Simulation summary

We ran the study of adsorption in HSE06+D4 (starting from r²SCAN's structures) on the rhombohedral MnRh₂Ga₂Al₂(01-15) surface (space group R-3m) and found that its adsorption energy ΔE_H calculated with HSE06+D4 is -0.45 eV.
When the monoclinic SrY₉Ga₂S₈(10-3) surface (space group P2/m) is calculated with DFT (PBEsol), the surface energy γ is 0.7 J m⁻².
When trigonal LiLaTe₂ (space group P3m1) is calculated with r²SCAN+rVV10, the V/N is 34 Å^3/atom.
We ran r2SCAN meta-GGA on hexagonal Sc₅Si₃ (space group P6₃/mcm) and found that its modulus of rigidity is 77 GPa and its modulus of elasticity in tension is 180 GPa.
When orthorhombic Ho₂Ni₂Pb (space group Cmmm) is calculated with r2SCAN meta-GGA, the modulus of rigidity is 31 GPa and the modulus of elasticity in tension is 82 GPa.
When tetragonal Ba₃Cu₂Sc₂O₅Te₂ (space group I4/mmm) is calculated with HSE06 hybrid DFT, the computed smallest direct gap is 2.31 eV, the computed E_gap with SO coupling is 2.08 eV, the D_calc is 6.13 g/cm3 and the energy above the convex hull of competing phases is -5 meV/atom.
We ran r2SCAN meta-GGA on Th3Ge (space group I-4) (no spin) and found that its V/N is 29 Å^3/atom.
We ran r²SCAN+rVV10 on the Hᵢ defect in tetragonal AuGaTe₂ (space group I-42d) and found that its change in total magnetization of the cell upon insertion of one H atom is 0.00 Bohr magnetons.